DFT results

formula & space group & case & functional & d$_{NN}$(Co–Se) at q = +2 [Å] & d$_{NN}$(Co–Zn) at q = +1 [Å] & d$_{NN}$(Co–Se) at q = 0 [Å] \\
\hline
MgZn$_{3}$Se$_{4}$ & P$\bar{4}$3m & interstitial cobalt atom, alloy with an ordered atomic arrangement & DFT-r2SCAN & 2.46 & 2.59 & 2.33 \\